* β-Si3N4(0001) with NH2 and NH coverages of 6.0 and 6.0 nm⁻², etch step (*N)2(*NH)SiH + H2O(g) → (*N)2(*NH)Si(OH) + H2(g) (H2O replacing H), in-plane cell area of 1.50 nm²: transition-state theory on HSE06-D3(BJ)//r²SCAN+rVV10 with a ωB97M-V cluster correction (remark: r2SCAN+rVV10 missed its lab check on barriers) decadic logarithm of the barrier-crossing frequency per vacant site in s⁻¹ from the gas at 1 Torr and 25 °C -25.7, decadic logarithm of the barrier-crossing frequency per vacant site in s⁻¹ from the gas at 1 Torr and 250 °C -13.7, decadic logarithm of the barrier-crossing frequency per vacant site in s⁻¹ from the gas at 1 Torr and 600 °C -7.2, log10(k/s⁻¹) for barrier crossing from the adsorbed state at 25 °C -23.3, log10(k/s⁻¹) for barrier crossing from the adsorbed state at 250 °C -7.7, log10(k/s⁻¹) for barrier crossing from the adsorbed state at 600 °C 0.6
* Y,Ge-codoped polar orthorhombic (Pca2_1) Hf0.5Zr0.5O2 with Y on 6.25% and Ge on 3.12% of the cation sites and compensating vacancies on 1.56% of the O sites, zero stress, single Zr15Hf14Y2GeO63 SQS, homogeneous polarization switching via Pbcm, O ions crossing the cation planes: HSE06 on r²SCAN+rVV10 geometries (remark: not checked against measurements) ferroelectric switching barrier 170.6 meV per formula unit
* α-cristobalite SiO2(101) terminated by 4.9 non-geminal single silanol groups per nm², reaction O-Hf(NEtMe)3* + H2S → O-Hf(NEtMe)2(SH)* + HNEtMe (co-reactant's ligand exchange; following O-H* + Hf(NEtMe)4 → O-Hf(NEtMe)3* + HNEtMe; the grafted Hf is bonded to one O and one OH of the surface), surface supercell of 1.63 nm²: r²SCAN+rVV10 (remark: this method missed its lab check on barriers; a lower path may exist; the saddle may be that of another motion) activation barrier relative to the adsorbed state 0.41 eV, transition-state energy relative to the separated reactants -0.07 eV, barrier for the back reaction of the adsorbed products 0.60 eV, effective energy barrier including the desorption step (largest climb from any state to any later state) 0.45 eV
* the reaction Al(CH3)2Cl* → Al(CH3)Cl* + CH3* on Al/Ni-terminated NiAl(110): rev-vdW-DF2 (remark: this method missed its lab check) activation barrier relative to the adsorbed reactant 0.27 eV, apparent activation energy relative to the gas-phase reactant -0.89 eV